Relaxed structures from a DFT study of NO adsorbed on Rh(111) precovered with 9.9 CO per nm²

They can include metastable forms and reference structures, such as a clean host or a free molecule. Learned potentials proposed many of the starting structures, and made any amorphous part.

A slab (C10NO11Rh64), relaxed in rev-vdW-DF2 with the first 32 atoms held:
86
Lattice="10.7803 0 0 -5.3901 9.336 0 0 0 22.5" pbc="T T F"
Rh 0 1.556 6
Rh 2.695 1.556 6
Rh 5.39 1.556 6
Rh 8.085 1.556 6
Rh -1.347 3.89 6
Rh 1.347 3.89 6
Rh 4.043 3.89 6
Rh 6.738 3.89 6
Rh -2.695 6.224 6
Rh 0 6.224 6
Rh 2.695 6.224 6
Rh 5.39 6.224 6
Rh -4.043 8.558 6
Rh -1.348 8.558 6
Rh 1.348 8.558 6
Rh 4.043 8.558 6
Rh 1.347 0.778 8.2
Rh 4.043 0.778 8.2
Rh 6.738 0.778 8.2
Rh 9.433 0.778 8.2
Rh 0 3.112 8.2
Rh 2.695 3.112 8.2
Rh 5.39 3.112 8.2
Rh 8.085 3.112 8.2
Rh -1.347 5.446 8.2
Rh 1.347 5.446 8.2
Rh 4.043 5.446 8.2
Rh 6.738 5.446 8.2
Rh -2.695 7.78 8.2
Rh 0 7.78 8.2
Rh 2.695 7.78 8.2
Rh 5.39 7.78 8.2
Rh 4.033 2.34 10.342
Rh 2.7 0 10.38
Rh 5.382 0.003 10.379
Rh 8.089 0.001 10.38
Rh 10.772 0.004 10.381
Rh 1.341 2.338 10.385
Rh 6.737 2.337 10.386
Rh 9.424 2.338 10.362
Rh 0.001 4.664 10.377
Rh 2.687 4.665 10.377
Rh 5.395 4.661 10.376
Rh 8.082 4.666 10.379
Rh -1.353 7.008 10.372
Rh 1.339 7.008 10.36
Rh 4.039 7.01 10.37
Rh 6.727 7.007 10.356
Rh -0.003 1.557 12.645
Rh 2.688 1.551 12.633
Rh 5.39 1.556 12.633
Rh 8.082 1.552 12.645
Rh -1.347 3.896 12.639
Rh 4.04 3.895 12.598
Rh -2.691 6.221 12.637
Rh -0.01 6.218 12.637
Rh 2.704 6.222 12.579
Rh 5.375 6.222 12.581
Rh -4.043 8.57 12.643
Rh 1.349 8.569 12.64
Rh 1.367 3.911 12.665
Rh 6.715 3.913 12.663
Rh 4.043 8.524 12.669
Rh -1.349 8.551 12.66
N 4.037 2.361 13.964
C -4.043 7.009 14.029
C 1.333 7.008 14.028
C 1.303 0.782 14.095
C 6.75 0.782 14.089
C 9.423 2.338 14.075
C -1.361 5.442 14.093
C 1.432 3.945 14.516
C 6.637 3.945 14.515
C 4.032 8.457 14.523
C -1.359 8.567 14.515
O 4.04 2.412 15.16
O 1.421 6.954 15.205
O 6.652 6.953 15.206
O 1.338 0.797 15.271
O 6.716 0.797 15.267
O 9.424 2.343 15.254
O -1.361 5.447 15.27
O 1.472 3.949 15.662
O 6.595 3.948 15.661
O 4.029 8.434 15.668
O -1.362 8.582 15.661

A slab (C10NO11Rh64), relaxed in rev-vdW-DF2 with the first 32 atoms held:
86
Lattice="10.7803 0 0 -5.3901 9.336 0 0 0 22.5" pbc="T T F"
Rh 0 1.556 6
Rh 2.695 1.556 6
Rh 5.39 1.556 6
Rh 8.085 1.556 6
Rh -1.347 3.89 6
Rh 1.347 3.89 6
Rh 4.043 3.89 6
Rh 6.738 3.89 6
Rh -2.695 6.224 6
Rh 0 6.224 6
Rh 2.695 6.224 6
Rh 5.39 6.224 6
Rh -4.043 8.558 6
Rh -1.348 8.558 6
Rh 1.348 8.558 6
Rh 4.043 8.558 6
Rh 1.347 0.778 8.2
Rh 4.043 0.778 8.2
Rh 6.738 0.778 8.2
Rh 9.433 0.778 8.2
Rh 0 3.112 8.2
Rh 2.695 3.112 8.2
Rh 5.39 3.112 8.2
Rh 8.085 3.112 8.2
Rh -1.347 5.446 8.2
Rh 1.347 5.446 8.2
Rh 4.043 5.446 8.2
Rh 6.738 5.446 8.2
Rh -2.695 7.78 8.2
Rh 0 7.78 8.2
Rh 2.695 7.78 8.2
Rh 5.39 7.78 8.2
Rh 2.699 0.002 10.383
Rh 5.383 0.002 10.384
Rh 10.776 0.002 10.36
Rh 1.345 2.338 10.384
Rh 4.032 2.34 10.351
Rh 6.732 2.339 10.384
Rh 9.423 2.343 10.368
Rh 0.003 4.666 10.376
Rh 2.691 4.668 10.384
Rh 5.391 4.664 10.383
Rh 8.078 4.669 10.379
Rh -1.352 7.008 10.379
Rh 1.335 7.006 10.368
Rh 4.039 7.005 10.361
Rh 6.731 7.006 10.367
Rh 2.7 9.333 10.358
Rh 4.037 8.561 12.489
Rh 2.701 1.556 12.62
Rh 5.393 1.554 12.634
Rh -1.347 3.897 12.637
Rh 1.343 3.893 12.645
Rh 4.046 3.885 12.62
Rh -2.692 6.223 12.633
Rh -0.006 6.22 12.637
Rh -0.005 1.539 12.683
Rh 8.09 1.535 12.655
Rh 6.742 3.896 12.663
Rh 2.708 6.237 12.683
Rh 5.372 6.234 12.667
Rh -4.06 8.569 12.667
Rh -1.35 8.551 12.663
Rh 1.369 8.564 12.656
N 4.034 2.34 13.982
C 1.151 0.674 14.142
C 6.807 0.738 14.111
C 9.419 2.271 14.095
C -1.357 5.452 14.094
C 4.035 5.671 14.143
C 1.396 7.047 14.095
C 6.69 7.03 14.087
C 1.353 3.888 14.502
C 6.707 3.897 14.517
C -1.368 8.581 14.517
O 4.023 2.346 15.178
O 1.25 0.724 15.31
O 6.75 0.771 15.284
O 9.406 2.322 15.271
O -1.359 5.452 15.27
O 4.041 5.56 15.311
O 1.344 7.032 15.271
O 6.732 7.006 15.264
O 1.371 3.878 15.647
O 6.682 3.89 15.662
O -1.375 8.607 15.663

A slab (C10NO11Rh64), relaxed in rev-vdW-DF2 with the first 32 atoms held:
86
Lattice="10.7803 0 0 -5.3901 9.336 0 0 0 22.5" pbc="T T F"
Rh 0 1.556 6
Rh 2.695 1.556 6
Rh 5.39 1.556 6
Rh 8.085 1.556 6
Rh -1.347 3.89 6
Rh 1.347 3.89 6
Rh 4.043 3.89 6
Rh 6.738 3.89 6
Rh -2.695 6.224 6
Rh 0 6.224 6
Rh 2.695 6.224 6
Rh 5.39 6.224 6
Rh -4.043 8.558 6
Rh -1.348 8.558 6
Rh 1.348 8.558 6
Rh 4.043 8.558 6
Rh 1.347 0.778 8.2
Rh 4.043 0.778 8.2
Rh 6.738 0.778 8.2
Rh 9.433 0.778 8.2
Rh 0 3.112 8.2
Rh 2.695 3.112 8.2
Rh 5.39 3.112 8.2
Rh 8.085 3.112 8.2
Rh -1.347 5.446 8.2
Rh 1.347 5.446 8.2
Rh 4.043 5.446 8.2
Rh 6.738 5.446 8.2
Rh -2.695 7.78 8.2
Rh 0 7.78 8.2
Rh 2.695 7.78 8.2
Rh 5.39 7.78 8.2
Rh 5.386 0.003 10.363
Rh 10.772 -0.001 10.379
Rh 1.344 2.339 10.385
Rh 4.033 2.345 10.35
Rh 6.733 2.338 10.384
Rh 9.423 2.341 10.367
Rh 0.001 4.666 10.373
Rh 2.687 4.666 10.386
Rh 5.393 4.664 10.384
Rh 8.08 4.67 10.375
Rh -1.351 7.002 10.357
Rh 1.342 7.004 10.37
Rh 4.039 7.005 10.384
Rh 6.724 7.005 10.369
Rh -2.689 9.335 10.363
Rh 2.7 9.333 10.376
Rh -1.352 8.549 12.485
Rh 0.009 1.543 12.645
Rh 2.707 1.533 12.649
Rh 8.075 1.54 12.644
Rh -1.346 3.871 12.592
Rh 4.044 3.886 12.645
Rh 6.756 3.893 12.649
Rh 2.697 6.219 12.639
Rh 5.384 6.216 12.639
Rh 5.375 1.538 12.664
Rh 1.327 3.896 12.661
Rh -2.681 6.231 12.694
Rh -0.019 6.232 12.685
Rh -4.023 8.563 12.653
Rh 1.33 8.565 12.653
Rh 4.041 8.554 12.664
N 4.034 2.316 14.018
C 9.424 2.342 14.045
C 6.66 0.74 14.113
C 1.377 0.753 14.105
C 4.03 5.46 14.095
C 1.319 7.046 14.09
C -4.017 7.054 14.093
C -1.351 5.833 14.183
C 1.3 3.92 14.515
C 6.763 3.921 14.505
C 4.031 8.582 14.521
O 4.029 2.32 15.209
O -1.356 2.395 15.224
O 1.388 0.784 15.28
O 6.663 0.771 15.288
O 4.031 5.439 15.272
O -1.35 5.709 15.347
O -4.067 7.047 15.269
O 1.363 7.04 15.267
O 1.301 3.928 15.661
O 6.758 3.929 15.651
O 4.029 8.6 15.666

A slab (C10NO11Rh64), relaxed in rev-vdW-DF2 with the first 32 atoms held:
86
Lattice="10.7803 0 0 -5.3901 9.336 0 0 0 22.5" pbc="T T F"
Rh 0 1.556 6
Rh 2.695 1.556 6
Rh 5.39 1.556 6
Rh 8.085 1.556 6
Rh -1.347 3.89 6
Rh 1.347 3.89 6
Rh 4.043 3.89 6
Rh 6.738 3.89 6
Rh -2.695 6.224 6
Rh 0 6.224 6
Rh 2.695 6.224 6
Rh 5.39 6.224 6
Rh -4.043 8.558 6
Rh -1.348 8.558 6
Rh 1.348 8.558 6
Rh 4.043 8.558 6
Rh 1.347 0.778 8.2
Rh 4.043 0.778 8.2
Rh 6.738 0.778 8.2
Rh 9.433 0.778 8.2
Rh 0 3.112 8.2
Rh 2.695 3.112 8.2
Rh 5.39 3.112 8.2
Rh 8.085 3.112 8.2
Rh -1.347 5.446 8.2
Rh 1.347 5.446 8.2
Rh 4.043 5.446 8.2
Rh 6.738 5.446 8.2
Rh -2.695 7.78 8.2
Rh 0 7.78 8.2
Rh 2.695 7.78 8.2
Rh 5.39 7.78 8.2
Rh 4.033 2.343 10.344
Rh 5.383 -0.001 10.382
Rh 10.779 0 10.374
Rh 1.347 2.333 10.377
Rh 6.73 2.333 10.377
Rh 9.424 2.337 10.351
Rh -2.699 4.673 10.371
Rh -0.001 4.671 10.369
Rh 2.687 4.666 10.39
Rh 5.392 4.664 10.39
Rh -1.35 7.008 10.376
Rh 1.345 7.005 10.36
Rh 4.039 7.009 10.387
Rh 6.723 7.006 10.358
Rh -2.689 9.333 10.383
Rh 2.692 9.334 10.373
Rh -0.003 1.557 12.581
Rh 2.693 1.558 12.637
Rh 5.39 1.56 12.637
Rh 8.084 1.553 12.586
Rh -1.346 3.887 12.578
Rh 4.043 3.89 12.637
Rh -2.692 6.216 12.638
Rh -0.002 6.219 12.641
Rh 2.699 6.221 12.644
Rh 5.384 6.219 12.64
Rh -4.047 8.563 12.641
Rh 1.35 8.56 12.644
Rh 1.307 3.879 12.675
Rh 6.776 3.876 12.673
Rh -1.349 8.55 12.658
Rh 4.039 8.592 12.68
N 4.039 2.339 14.001
C 1.329 0.765 14.055
C 6.741 0.769 14.058
C -1.356 5.47 14.061
C 4.034 5.473 14.092
C 1.353 6.995 14.078
C 6.731 7.004 14.068
C 1.248 3.838 14.525
C 6.819 3.843 14.524
C -1.353 8.566 14.512
C 4.036 8.666 14.532
O 1.276 0.831 15.231
O 6.785 0.832 15.235
O 4.041 2.34 15.195
O -1.358 5.368 15.236
O 6.735 7 15.247
O 4.036 5.436 15.269
O 1.348 6.997 15.256
O 1.242 3.819 15.672
O 6.825 3.828 15.671
O -1.352 8.583 15.659
O 4.036 8.685 15.678
